Simulation summary

r²SCAN predicts that Ni diffusion by exchange with a vacancy in hexagonal Ta2AlC (space group P6_3/mmc) (substitutional on the Al site, paired with V_Al) has a magnetic moment of Ni in the lowest-energy state of 0 μB, a relaxation volume Ω_rel of the lowest-energy state of -2.0 Å³, a minimum Ni-Ta distance in the ground state of 2.84 Å and a minimum Ni-Al distance in the ground state of 2.92 Å.